First-principles data

stumpflite (PtSb) | DFT-r2SCAN | lattice constant a 4.179 Å | lattice constant c 5.526 Å; vs experiment: a = 4.13 Å (NiAs type, X-ray diffraction)
gas-phase reaction GaMe2(NHEt) → GaMe2(NH2) + C2H4 | r²SCAN-D4//PBE0-D3(BJ) (remark: not checked against measurements; a lower saddle may have been missed) | activation enthalpy at 298 K (one step) 276.0 kJ/mol
(100) face of Cu$_2$O with 5.6 bridging OH groups per square nanometer, as a model of natively oxidized copper, against amorphous SiO$_2$ with 4.1 OH groups per square nanometer, initial uptake of tricarbonyl(trimethylenemethane)ruthenium after the inhibitor acetic acid (100 Pa; a full layer wherever it stays), partial pressure of the precursor: 10 Pa | transition-state theory on optB88-vdW//r²SCAN+rVV10 (no better than guessing on published processes) (remark: r2SCAN+rVV10 missed its lab check on sticking probabilities; first steps on ideal surfaces, not a film's selectivity; one patch of a glass that a learned potential made; the limits are for a further step that takes 1 s or no time; the reference surface relaxed to a lower form; the slab has a lower form; this approach missed its lab check on selectivity; uptake on SiO2 may be too high; uptake on oxidised Cu is rough) | lower limit of log10 of the uptake rate on oxidised Cu over that on SiO2 (150 °C) -4.4 | upper limit of log10 of the uptake rate on oxidised Cu over that on SiO2 (150 °C) -2.8
wurtzite GaN, nearest-neighbor $\mathrm{Al_{Ga}}$–$\mathrm{V_{Ga}}$ pair, charge -1, spin 1, about C1 symmetry, nucleus: Ga with 4 N at 1.93 to 1.98 Å, 1.93 Å from the atom with the most spin | DFT-HSE06 (remark: the isotropic part lacks core polarization) | principal ⁶⁹Ga hyperfine value (smallest in size) -47.0 MHz | principal ⁶⁹Ga hyperfine value (middle in size) -48.0 MHz | principal ⁶⁹Ga hyperfine value (largest in size) -48.3 MHz
Ag_S in free-standing monolayer 2H-WS$_2$ | rev-vdW-DF2 (remark: such values missed their lab check) | transition level above valence band (+1/0) 0.69 eV | transition level below conduction band (+1/0) 1.18 eV | transition level relative to the vacuum level (+1/0) -5.24 eV | transition level above valence band (0/-1) 1.77 eV | transition level below conduction band (0/-1) 0.09 eV | transition level relative to the vacuum level (0/-1) -4.16 eV
O_i defect in amorphous In-Ga-Zn oxide, cation ratio In:Ga:Zn = 1:3:6, at a site where it rests at charge 0 as a peroxide ion, with O bonded to Ga at 1.92 Å, Zn at 2.13 Å, Zn at 2.19 Å, and O bonded to Zn at 2.08 Å, Ga at 2.08 Å, Fermi level at the conduction band minimum, against ½O2 | HSE06 (relaxed in HSE06) (remark: a learned potential made the glass; not checked against measurements, and a related check on crystals missed; one site in one model) | formation energy (charge 0) 1.00 eV
MnP-type PdGe [Pnma], r2SCAN structure, axes b < a < c | DFT-r2SCAN | ballistic conductance per area (across the (001) plane) 0.402 ×10¹⁵ S/m² | ballistic conductance per area (across the (100) plane) 0.524 ×10¹⁵ S/m² | ballistic conductance per area (across the (010) plane) 0.489 ×10¹⁵ S/m² | ballistic conductance per area (across the (110) plane) 0.522 ×10¹⁵ S/m² | ballistic conductance per area (across the (101) plane) 0.506 ×10¹⁵ S/m² | ballistic conductance per area (across the (011) plane) 0.481 ×10¹⁵ S/m²
elementary step *CH$_3$CH$_2$CH$_2$CH → *CH$_3$CH$_2$CH$_2$C + *H on the Ni/Si-terminated (010) facet of NiSi in the cell setting with b < a < c | optB88-vdW//rev-vdW-DF2 (remark: not checked against measurements) | reaction energy (each species adsorbed separately) 0.21 eV